Task: estimate the r2SCAN+rVV10 with the RPA's correction result for a neutral vacant Te site in RuTeS (P2_13).
Answer: Te vacancy formation energy with RPA correction 4.20 eV